DFT results

According to rev-vdW-DF2, one Zr solute atom at a top-plane substitutional site of the Mo(321) stepped surface (remark: this method missed its lab check on pure metals) has a formation energy of substitutional Zr on the Mo site (referenced to the elemental solids) of -1.12 eV and an impurity segregation energy, E(this site) − E(same site type 4.0 Å deep) of -0.91 eV.

According to r2SCAN+rVV10 on rescaled rev-vdW-DF2 geometries, Mn-doped stepped Ru(10-15) (one dopant atom on the Ru site 3.9 Å below the surface) (remark: the same calculation in rev-vdW-DF2 missed its lab check on pure metals) has a substitutional defect formation energy E_f (μ_Mn from the isolated atom, μ_Ru from the elemental solid) of -3.47 eV.

At the r2SCAN+rVV10 on rescaled rev-vdW-DF2 geometries level, substitutional Ag at the Ti site 5.1 Å below the Si/Ti-terminated Ti5Si3(0001) surface (remark: the same calculation in rev-vdW-DF2 missed its lab check on pure metals; the slab may have a lower magnetic state; not fully relaxed) shows a formation energy of substitutional Ag on the Ti site (referenced to the elemental solids) of 2.07 eV.

According to r2SCAN+rVV10 on rescaled rev-vdW-DF2 geometries, a substitutional Zr impurity at a lattice site 5.4 Å beneath the (100) surface of Cu (remark: the same calculation in rev-vdW-DF2 missed its lab check on pure metals) has a formation energy of substitutional Zr on the Cu site (referenced to the elemental solids) of 0.51 eV.